- Li3NpS4 in Fmmm: mTASK theoretical band-gap energy 0.00 eV
- HfTi<sub>2</sub>Cr<sub>2</sub>N<sub>5</sub> in R3m, #160, R3m ordered phase, 10% dissimilar pairs: PBEsol (remark: not the ground state) theoretical band-gap energy 0.00 eV
- AuAlSe<sub>2</sub> in R3m, #160: r²SCAN+D3(BJ) theoretical band-gap energy 0.00 eV
- PbSn4CdSe6 in P2/m: HSE06 theoretical band-gap energy 0.00 eV
- Sc<sub>4</sub>Ta<sub>2</sub>O<sub>11</sub> in P-1, #2: HSE06 theoretical band-gap energy 5.26 eV
- NaLaAg<sub>2</sub>Cl<sub>6</sub> in R3, #146, at 6 GPa: HSE06 theoretical band-gap energy 4.27 eV
- AgCu2PSe4 in P-42m, on the lattice of AgCu2VSe4: PBEsol+SOC theoretical band-gap energy 0.00 eV
- Cs<sub>2</sub>Pb<sub>2</sub>AsP in R3m, #160: GW (G0W0@PBE) theoretical band-gap energy 0.68 eV
- Ti<sub>4</sub>CuRh in P4/mmm, #123: r2SCAN theoretical band-gap energy 0.00 eV
- Hf<sub>2</sub>ZrSnS<sub>8</sub> in P1, #1: mTASK theoretical band-gap energy 1.61 eV
- Ga<sub>2</sub>Al<sub>5</sub>Bi<sub>7</sub> in R3m, #160: r2SCAN theoretical band-gap energy 0.00 eV
- Si<sub>2</sub>HCl<sub>5</sub> in P2<sub>1</sub>/c, #14: HSE06+D3(BJ) theoretical band-gap energy 6.02 eV
- Pt2NiAl4 in R-3m: LAK theoretical band-gap energy 0.00 eV
- RbNa<sub>2</sub>Li<sub>3</sub>P<sub>2</sub> in R-3m, #166: TASK theoretical band-gap energy 2.51 eV
- Ta<sub>3</sub>W<sub>3</sub>Ti<sub>2</sub> in Immm, #71, at 12 GPa: HSE06 theoretical band-gap energy 0.00 eV
- Zr2MnCu in Immm: LDA theoretical band-gap energy 0.00 eV